Q: What does r2SCAN+rVV10 give for P21/c La2Si2O7(011) on F-43m BeSe(100)?
A: The work of interfacial separation is 1.62 J/m2, the shortest nearest-neighbour distance across the interface is 1.52 angstrom and the interfacial dipole is -3.64 eV.